monoclinic PdHf₂S₄ (C2/m) was studied in HSE06 with spin-orbit coupling, where its computed band gap equals 1.1 eV.
Within HSE06, tetragonal LiCd₂GaTe₄ (I4̄) is found to have a computed band gap of 1.9 eV.
tetragonal CsAlSi₄Te₁₀ (I4̄) was studied in an optimally tuned hybrid with spin-orbit coupling, where its computed band gap equals 3.0 eV.
trigonal NaLaSi₂Te₂O₁₂ (P312) was studied in HSE06, where its computed band gap equals 5.3 eV.
Mo2COS (Cmcm) was studied in r2SCAN, where its computed band gap equals 0.0 eV.
Within HSE06, orthorhombic Gd₃Si₂O₈Br (Ima2) is found to have a computed band gap of 5.7 eV.
Within DD-RSH-CAM, magnesium aluminate spinel is found to have a computed band gap of 9.3 eV.
Within r2SCAN, trigonal HfTiMo (P3m1) is found to have a computed band gap of 0.0 eV.
Within DD-r2SCANH with spin-orbit coupling, cubic NaAg₃HfTe₄ (P4̄3m) is found to have a computed band gap of 2.8 eV.
Within HSE06, orthorhombic HfSn₄O₁₀ (Pmma) is found to have a computed band gap of 2.9 eV.
Within GW (G₀W₀@r2SCAN), monoclinic PdTi₇Ge₁₆O₄₈ (P2) (start: r²SCAN) is found to have a computed band gap of 4.1 eV.
PbTh2O5 (P4/nmm) was studied in HSE06, where its computed band gap equals 3.4 eV.
In the lab, MgSiO3 (enstatite, Pbca) shows a band gap of 8.8 eV (300 K, normal-incidence specular reflectance). akimotoite (magnesium metasilicate) was studied in HSE06, where its computed band gap equals 8.1 eV.
Within HSE06, cubic Zr₄Zn₂N (Fd3̄m) is found to have a computed band gap of 0.0 eV.
trigonal MoHg₆P₁₃Te (P3̄) was studied in HSE06, where its computed band gap equals 0.0 eV.
Within HSE06, monoclinic In₂HfSe₃ (C2/m) is found to have a computed band gap of 1.0 eV.